Calculated properties

clean Cu(111), Cl atom (bonded to Al, and to Cu of the surface; Cl-Al 2.20 Å, Cl-surface Cu 2.60 Å) of intact adsorbed Al2Cl6, adsorbate coverage of 1.14 per nm² by RPBE ΔSCF on r2SCAN+rVV10 geometries (remark: its lab check passed, but had no case like this; partly dissociated, with a bond stretched by over 18%; at best metastable, as a reacted form is lower) => core-level Cl 2p3/2 binding energy (from the Fermi level, calibrated to one measured line) 198.56 eV
clean W(110), Cl atom (in Cl3Ti; bonded to Ti) of the adsorbed product of the step TiCl4 → TiCl3* + Cl*, adsorbate coverage of 0.88 per nm² by RPBE ΔSCF on r2SCAN+rVV10 geometries (remark: its lab check passed, but had no case like this; the product may have lower forms) => core-level Cl 2p3/2 binding energy (from the Fermi level, calibrated to one measured line) 198.35 eV